DFT results

Within HSE06 ΔSCF on r²SCAN geometries, a metal with a share of the trapped electrons at an O vacancy holding one H (charge -1; with two electrons trapped on metals) in amorphous InGaZnO4 (cooled at 3 K/ps) (remark: not checked against measurements; a learned potential made the glass; without the cell's charged background, about 0.2 eV higher per unit of positive charge; most sites may ionize in a larger cell; most sites are probably less stable than at charge +1) is found to have a core-level Zn 2p binding-energy shift (relative to its element's mean in the defect-free film, mean over 6 sites where that is Zn) of -0.20 eV, a core-level Zn 2p binding-energy shift (relative to its element's mean in the defect-free film, lowest of 6 sites where that is Zn) of -0.49 eV and a core-level Zn 2p binding-energy shift (relative to its element's mean in the defect-free film, highest of 6 sites where that is Zn) of 0.03 eV.